Task: estimate the harmonic transition-state theory on optB88-vdW//rev-vdW-DF2 result for the reaction SiH3Cl* → SiH3* + Cl* on Si-terminated C54-TiSi2(111) precovered with 15.4 F per nm² (1.36 nm² cell) (remark: the same calculation in rev-vdW-DF2 missed its lab check on clean surfaces' barriers; the layer has a lower arrangement that the search missed; the barrier may be too high, as the path starts above the reactants' lowest state; the surface itself rearranges; counts from the reactant's rearranged layer; the top may be too high, as its layer is in a higher form than the reactant's; may include a further rebuilding of the surface).
Answer: log10 of the reactive sticking probability at 300 °C, assuming no blocking by the layer -17.8

Task: estimate the rev-vdW-DF2 result for SiHI2 adsorbed on Co/Si-terminated CoSi(100) precovered with 1.9 (Cp) per nm² (1.56 nm² cell) (remark: this method missed its lab check on clean surfaces).
Answer: energy of formation from HI(g), SiH₄(g) and H₂(g) -3.61 eV

Q: What does rev-vdW-DF2 give for the loss of one H atom from adsorbed NH₃ to the Ru(101̄5) surface, leaving NH₂* and H*, at a NH precoverage of 8.9 per nm² (in-plane cell area 1.35 nm²)?
A: The nitrogen-hydrogen distance in the activated complex (bond being broken) is 1.77 Å, the ν_imag of the transition state (magnitude, slab frozen) is 410 cm-1, the net atomic Bader charges summed over the adsorbate in the transition state is -0.34 e and the change in forward activation energy on including zero-point energy is -0.27 eV.

Task: estimate the harmonic transition-state theory on r2SCAN+rVV10//rev-vdW-DF2 result for fluorine loss from adsorbed SiF₃I (SiF₃I* → SiF₂I* + F*) on the Ni/Si-terminated NiSi(010) slab with bulk axes b < a < c (remark: the same calculation in rev-vdW-DF2 missed its lab check on barriers; the path may rise further; only an estimate, as no saddle converged).
Answer: log10 k_fwd (s⁻¹) at 200 °C 9.2, log10 k_fwd (s⁻¹) at 300 °C 9.7, log10 k_fwd (s⁻¹) at 400 °C 10.0, log10 of the backward rate constant in site⁻¹ s⁻¹ at 300 °C and unit coverages -0.6 and log10 of the reactive uptake coefficient per gas-surface collision at T = 300 °C -2.7

Task: estimate the LDA on r2SCAN+rVV10 geometries result for a free-standing (100) film of 6 cation layers cut from polar orthorhombic (Pca21) Hf0.5Zr0.5O2 (polar axis c, Hf and Zr in alternate planes, 1×2 cell, bare, doped with 1 N for O and 1 F for O per 51 Å² cell, dopants in the outermost cation layer at the face with the lower vacuum level before doping) (remark: the same calculation in r2SCAN+rVV10 missed its lab check; the doped film is only metastable; the doped film is only metastable with the dopants in the middle).
Answer: dopant segregation energy ΔE_seg from the middle of the film (negative when favoured) -0.874 eV per N

Q: What does HSE06 hybrid DFT give for Nb on Zr's site next to Sc on Zr's site in monoclinic ZrO2 (space group P21/c) (charge +1, spin 1/2, about C1 symmetry, nucleus: O with 3 Zr at 2.06 to 2.23 Å, 2.61 Å from the atom with the most spin) (remark: a lower, rearranged state exists)?
A: The principal component of A(¹⁷O) with the smallest absolute value is -2.26 MHz, the intermediate-magnitude principal value of the ¹⁷O hyperfine tensor is -2.81 MHz, the largest-magnitude principal value of the ¹⁷O hyperfine tensor is -44.0 MHz and the core-polarization contribution to the ¹⁷O isotropic hyperfine coupling constant is 11.7 MHz.

Q: What does r2SCAN+rVV10 give for the ligand transfer O* + BF3 → O-BF2* + F*, which hands F to a top Hf atom (originally bonded to 5 O) on bare a-HfO₂ (surface area of 1.19 nm² per cell) (remark: one patch of a glass that a learned potential made)?
A: The difference in zero-point vibrational energy between the product and the separated reactants is 0.03 eV.

Task: estimate the optB88-vdW//rev-vdW-DF2 result for F transfer from adsorbed SiF₃I to the Mo/Si-terminated tetragonal MoSi₂(110) surface to give SiF₂I* and F* (remark: the same calculation in rev-vdW-DF2 missed its lab check; only an estimate, as no saddle converged).
Answer: forward activation barrier from the adsorbed reactant 0.48 eV and transition-state energy referenced to the vapour-phase reactant -0.36 eV

Task: estimate the RPBE result for Al diffusion along the coincidence interface of Cu(111) with Al-terminated α-Al2O3(0001) (matched at 13:4 surface cells, rotated by 13.9°, Al2O3 strained by -4.2% and -4.2%) (remark: the same calculation in r2SCAN missed its lab check; an idealized interface; the cell's two interfaces act on each other across the thin layer).
Answer: relative energy of substitutional Al, referenced to the most stable Al state there 0.21 eV and Al interstitial(cy) energy relative to the Al ground-state configuration there 0.97 eV

Task: estimate the r2SCAN meta-GGA result for a free-standing [110] nanowire (d = 1.49 nm) of AuAl₂ (purple plague) (space group Fm3̄m, no. 225) (longitudinal transport at 300 K, one 41-atom Al₂₇Au₁₄ unit per period) (remark: not checked against measurements; partly reconstructed from the ideal cut).
Answer: Sharvin conductance at a Fermi-level offset of -0.2 eV 11.0 G₀, Sharvin conductance at a Fermi-level offset of -0.1 eV 10.6 G₀, Sharvin conductance at a Fermi-level offset of +0.1 eV 11.8 G₀ and Sharvin conductance at a Fermi-level offset of +0.2 eV 12.7 G₀

Task: estimate the HSE06 (partly with r2SCAN force constants) + T-matrix and Boltzmann transport result for I on Si's site in diamond cubic Si (space group Fd-3m) (charge +2, 1 unpaired electron, no free-carrier scattering, 1e20 defects/cm³) (remark: the same calculation in r2SCAN missed its lab check on dopants that give free carriers; leaves out scattering by the defect's spin or reorientation; from a small supercell, whose images affect the defect strongly).
Answer: phonon thermal conductivity degradation (T = 300 K) 67 % and thermal resistivity increment ΔW (300 K) 12 m K/kW

Q: What does r2SCAN meta-GGA give for a Si vacancy with added 4 H near the interface of pseudomorphic Si0.75Ge0.25 on Si(001) (Si side of interface 1, d = 3.4 Å) (remark: one site in one model; shallow levels aren't counted)?
A: The stable charge from the valence band maximum to the conduction band minimum of Si₀.₇₅Ge₀.₂₅ is 0.00 e.